crystal  system  functional  mean distance from N to 3 W neighbours (for the defect's N) [Å]
2H-tungsten diselenide  N atom occupying a Se lattice site (N(Se)), 2H, expt. lattice, q = -1, defect point group C_3v  PBEsol  2.013